Computed values

crystal  space group  method  result
chalcopyrite silver indium telluride  -  r²SCAN with spin-orbit coupling  r2SCAN spin splitting at the conduction band minimum 0.000 meV; r2SCAN Rashba coefficient α_R at the CBM 0.02 eV Å; valley splitting Δ_v of the valence band edge at the r²SCAN level 0.000 meV
chalcopyrite zinc silicon arsenide  -  r²SCAN with spin-orbit coupling  r2SCAN spin splitting at the conduction band minimum 0.000 meV; r2SCAN Rashba coefficient α_R at the CBM 0.04 eV Å; valley splitting Δ_v of the valence band edge at the r²SCAN level 0.000 meV
CuZn2GaTe4  I-42m  r²SCAN with spin-orbit coupling  r2SCAN spin splitting at the conduction band minimum 0.000 meV; r2SCAN Rashba coefficient α_R at the CBM 0.01 eV Å; valley splitting Δ_v of the valence band edge at the r²SCAN level 0.000 meV
Na2AuAs  P3121, no. 152  r²SCAN with spin-orbit coupling  r2SCAN spin splitting at the conduction band minimum 3 meV; r2SCAN Rashba coefficient α_R at the CBM 0.19 eV Å; fraction of the CBM spin texture along a single axis (r2SCAN) 52 %; r2SCAN overall share of conduction-band-edge spins along a single axis 43 %; valley splitting Δ_v of the valence band edge at the r²SCAN level 0.000 meV